According to TASK on r2SCAN geometries, MgZnO₂ (Pmc2₁) with 12.5% Sb substitution for Mg (2.6×10²¹ cm⁻³) (ordered alloy host, neutral periodic dopants, undoped r2SCAN lattice kept, Wyckoff site symmetry m, no SOC) (remark: not checked against measurements; the host is distorted throughout the cell; another form is close in energy, and other methods may prefer it) has a calculated mean energy of the majority-spin Sb p level in the gap (above the valence band edge) of 3.24 eV, a calculated bottom of the majority-spin Sb p level in the gap (above the valence band edge) of 3.18 eV, a calculated top of the majority-spin Sb p level in the gap (above the valence band edge) of 3.28 eV, a filling of the majority-spin Sb p level in the gap of 100 % and a share on Sb of the majority-spin Sb p level in the gap of 53 %.